amorphous In2O3, O atom (neighbours In at 1.99 Å (which has 5 O), In at 2.06 Å (6 O), In at 2.11 Å (6 O)), defect-free, quenched sample 3 by r2SCAN ΔSCF (remark: not checked against measurements; a learned potential made the glass) -> core-level O 1s binding-energy shift (relative to its element's mean in the defect-free film) -0.40 eV
NbAs [I41md], free-standing 0.81 nm diameter [100] nanowire, 10 atoms per repeat, as Nb5As5 by r2SCAN (remark: not checked against measurements) -> excess energy over the bulk crystal (0 K) 0.849 eV/atom, excess energy per nominal surface area (0 K) 1.55 J/m²
an extra Mg atom in amorphous SiO2 of low density, charge +1, Fermi level at mid-gap, mean over cells' lowest sites by r2SCAN (remark: not checked against measurements; the glass is a bond-switching model) -> solution energy (against bulk Mg) 0.73 eV, solution energy (against a free Mg atom) -0.98 eV
amorphous HfO2 on amorphous In3GaZn2O8, model's 3 O atoms bonded to two Hf in the amorphous HfO2 in a stack by PBEsol on HSE06 geometries (remark: atoms' shifts narrowly missed their lab check; one small model of the interface; includes this model's interface dipole) -> mean initial-state O 1s binding-energy shift (relative to the mean line inside the amorphous In3GaZn2O8) -0.91 eV, lowest initial-state O 1s binding-energy shift (relative to the mean line inside the amorphous In3GaZn2O8) -1.06 eV, highest initial-state O 1s binding-energy shift (relative to the mean line inside the amorphous In3GaZn2O8) -0.68 eV
amorphous HfO2 network, reaction Hf-O + H2 → Hf-H + H-O of one molecule with one Hf-O bond, at one 2.35 Å bond picked for a low transition state, with the attacked Hf bonded to 6 O, and the leaving O to 3 Hf at angles of 101° and 139° to the bond by PBE0-D3(BJ) on r2SCAN+rVV10 geometries (remark: not checked against measurements; a learned potential made the glass; the search is unsure in glasses with a metal) -> energy of the molecule beside the bond before it reacts (relative to the free gas and the empty glass) 0.40 eV
the gas-phase ion-pair formation e⁻ + WOBr → WBr⁺ + O⁻ + e⁻ by PBE0-D3(BJ)//ωB97X-D3(BJ) (remark: not checked against measurements) -> thermochemical threshold energy at 0 K 13.80 eV
In-Ga-Zn oxide (amorphous, 4:2:3 metal atomic ratio), Ga atom (neighbours O at 1.89, 1.91, 1.93, 1.98 and 2.08 Å; nearest metal Zn at 2.85 Å; 3.33 Å from the defect) at interstitial H (charge +1; as a hydroxyl; nearest metals Ga at 2.4 Å, Zn at 2.5 Å, In at 2.5 Å, Zn at 2.7 Å and In at 2.7 Å) by HSE06 on r2SCAN geometries (remark: such values missed their lab check; a learned potential made the glass) -> quadrupole coupling C_Q of ⁷¹Ga -15.8 MHz, field-gradient asymmetry η 0.61
ordered Si0.5Ge0.5 [F-43m, no. 216], recoil event initiated on the germanium sublattice, bonded to 4 Si, 144-atom cell at 0 K, kicked about 3° off [-1-1-1], 3° from pointing at a bonded neighbour, on a line that passes 0.1 Å from the Si atom 2.4 Å ahead by r2SCAN molecular dynamics (remark: not checked against measurements) -> energy stored in the relaxed damage (after a recoil of 11.9 eV) 7.41 eV
elementary step CH2CO* + * → CH2* + CO* on Ru(10-11) by harmonic transition-state theory on rev-vdW-DF2 (remark: this method missed its lab check on barriers; the saddle is mainly another motion than the bond's breaking) -> log10 of the forward rate constant in s⁻¹ (200 °C) 5.0, log10 of the forward rate constant in s⁻¹ (300 °C) 6.6, log10 of the forward rate constant in s⁻¹ (400 °C) 7.7, log10 of the backward rate constant in s⁻¹ (300 °C, per site at unit coverages) -0.3, log10 of the reaction probability per collision from the gas (300 °C) 0.0
Mo((CH3)3CN)(NH) adsorbed on Mo/N-terminated β-Mo2N(001) by rev-vdW-DF2 (remark: the program warned about an electronic state) -> net Bader charge on the adsorbate -0.82 e, work function change on adsorption (one adsorbate per 1.08 nm²) -0.59 eV, highest harmonic wavenumber of the adsorbate 3432 cm-1
CsTe2O6 [Fd-3m, no. 227], r2SCAN structure by r2SCAN with spin–orbit coupling (remark: its Fermi surface is small, so slight doping could change this greatly) -> mean Fermi velocity 6.10 ×10⁵ m/s
polar orthorhombic (Pca21) ZrO2 with Mn on 9.38% of the cation sites and compensating vacancies on 4.69% of the O sites, stress-free, one quasi-random Zr29Mn3O61 cell by r2SCAN+rVV10 (remark: not checked against measurements; a more distorted form of the stress-free polar phase is lower) -> mean optical permittivity 5.01